First-principles data

adsorbate-free Rh(111), surface Rh atom (bonded to 9 Rh, and to Cl and Zr of the adsorbate; 0.1 Å above the adsorbate-free surface's top heavy atom; one of 3 alike) beside intact adsorbed ZrCl4, θ = 1.01 nm⁻² by r2SCAN+rVV10 → shortest Rh–Rh bond 2.66 Å, largest bonded Rh–Rh distance 2.76 Å, r(Rh_surf–Cl_ads) 2.48 Å, r(Rh_surf–Zr_ads) 3.22 Å